Computed values

BCuS2 (space group I-42d) / LDA / conduction-band effective mass: 0.44 m₀
ClNPbZn (space group P3m1) / rev-vdW-DF2 / conduction-band effective mass: 0.34 m₀
In2Al3N5 (space group R3m), -1% biaxial strain in the (0001) plane / PBEsol / conduction-band effective mass: 0.17 m₀
cubic CdF3K (space group Pm-3m), at a pressure of 12 GPa / GLLB-SC / conduction-band effective mass: 0.52 m₀
ordered Ge0.25Si0.75O2 (space group Cmmm) / rev-vdW-DF2 / conduction-band effective mass: 0.41 m₀
NbO4Y (space group P21/c), (100)-plane biaxial strain: -1% / PBEsol (remark: doubtful) / conduction-band effective mass: 0.65 m₀
NaYbTe2 (space group R-3m) / mBJ+SOC / conduction-band effective mass: 0.47 m₀
O6PbSrZr2 (space group P4/mmm) / r2SCAN (remark: doubtful) / conduction-band effective mass: 0.81 m₀